RPBE run on a single Os adatom on bare NiSi(010), in the setting Pnma, whose b is the shortest axis (remark: the same calculation in r2SCAN+rVV10 missed its lab check on barriers; the thin slab distorts; the surface is metastable, as it has a lower form) finished: activation energy for adatom hopping along the easiest direction = 1.487 eV
PBEsol run on V adatom on Ti(0001) (remark: the same calculation in r2SCAN+rVV10 missed its lab check on barriers; the program warned about an electronic state) finished: activation energy for adatom hopping along the easiest direction = 0.062 eV